[LDA] WTa in Cmmm: density of states within about 0.2 eV of the Fermi energy = 0.740 states/eV per atom, Fermi velocity averaged over the Fermi surface = 6.477 10⁵ m/s
[PBE] Hf5N5O2 in C2/m: formation energy from the elements = -2.03 eV atom⁻¹
[GFN1-xTB (tight binding)] carborundum in P-6m2: bulk modulus K = 198 GPa [expt.: SiC (β (cubic), F-43m): bulk modulus = 224 GPa]
[PBEsol+D3(BJ)-ATM] tetragonal magnesium difluoride: lowest zone-centre optic mode frequency (negative when imaginary) = 76.96 cm^-1, relative permittivity εr (electronic contribution, averaged over directions) = 2.043 [expt.: electronic permittivity = 1.91 (rutile)]
[PBE] FeCoNi2 in F-43m: net magnetic moment μ = 1.41 μB/atom
[PET-MAD-S 1.6 (machine-learned potential)] Si4Ge3Sn in Pm, -0.75% equibiaxial strain in (100): strain energy = 1.297 meV/atom, half-trace of the in-plane stress tensor (compression negative) = -1.281 GPa
[rVV10] Pb4S2TeSe in Pm: calculated lowest direct bandgap = 0.603 eV
[PBEsol] MnNi3O4 in P2/m: density of states within about 0.4 eV of the Fermi energy = 0.415 states/eV per atom, maximum atom-resolved spin moment = 3.686 μB
[PBE+U] Tl2FeCrF7 in Imma: atomic volume = 16.6 Å³ per atom
[SevenNet-l3i5 (machine-learned potential)] RbMg2BO3F2 in R32: atomic volume = 18.1 Å³ per atom
[PBE] MoO3, sheet, +1% biaxial strain in its plane: conduction band minimum below the vacuum level = 6.48 eV
[PBEsol] HfSn3Se6S2, two-dimensional structure, ε_biax = +1.5% in plane: ionization energy = 6.21 eV
[r2SCAN] Cd2Al3GaS8 in C2, +4.5% equibiaxial strain in (010): lattice constant a = 8.273 angstrom, b = 9.541 angstrom, unit cell dimension c = 8.273 angstrom, D_calc = 3.214 g/cm^3, average nearest-neighbor distance ⟨dNN⟩ = 2.306 angstrom, shortest Cd–neighbor distance in the first coordination shell = 2.591 angstrom
[SevenNet-l3i5 (machine-learned potential)] Mg2CaHgSe4 in R3m: formation energy from the elements = -1.07 eV atom⁻¹
[LDA] Ge2SSe, sheet (remark: doubtful): CBM effective mass = 0.29 mₑ
[HSE06@PBE] zirconium(IV) silicate in Pmn2_1: calculated lowest direct bandgap = 4.577 eV